Zr3CN2 [C2/m], C2/m order with 56% unlike pairs; LDA (remark: doubtful: it includes the strain energy of another functional's geometry); formation energy -1.80 eV/atom
BaPS₃ [P2₁/c]; PBEsol; formation energy -1.23 eV/atom